Simulation summary

| Formula | System | Method | Remark | C_Q(⁶⁷Zn) [MHz] |
|---|---|---|---|---|
| melt-quenched amorphous InGaZnO4 (quench rate 3 K/ps) | Zn atom (bonded to 3 O; to 4 O without the defect; 2.89 Å from the defect) at interstitial H (charge -1; as a hydroxyl; nearest metals Zn at 2.3 Å, Zn at 2.6 Å, Zn at 2.6 Å, In at 2.7 Å and Zn at 2.9 Å) | HSE06 on r²SCAN geometries | such values missed their lab check; a learned potential made the glass; metals trap two of the electrons, and in HSE06 such forms are almost never as stable as charge +1; includes a lasting rearrangement of the glass | 7.8 |
| amorphous In-Ga-Zn-O (In:Ga:Zn = 1:1:2) | Zn atom (bonded to 4 O; 2.59 Å from the defect) at interstitial H (charge +1; as a hydroxyl; nearest metals Ga at 2.5 Å, Zn at 2.6 Å, Zn at 2.6 Å, Ga at 2.7 Å and In at 2.7 Å) | LAK on r²SCAN geometries | such values missed their lab check; a learned potential made the glass; the sign means little, as η is near 1 | -15.4 |
| amorphous In-Ga-Zn-O (In:Ga:Zn = 5:1:6) | Zn atom (bonded to 4 O at 1.94 to 2.02 Å) (the higher in coupling of 2 such), undefected host, quenched structure no. 2 | LAK on r²SCAN geometries | such values missed their lab check; a learned potential made the glass | 31.4 |
| amorphous indium-zinc oxide (1:5 In:Zn) | Zn atom (bonded to 5 O; 2.89 Å from the defect) at interstitial H (charge -1; as a hydroxyl; nearest metals Zn at 2.3 Å, Zn at 2.3 Å, Zn at 2.6 Å, Zn at 2.7 Å and Zn at 2.9 Å) | HSE06 on r²SCAN geometries | such values missed their lab check; a learned potential made the glass; it may ionize in a larger cell; metals trap two of the electrons, and in HSE06 such forms are almost never as stable as charge +1 | -20.4 |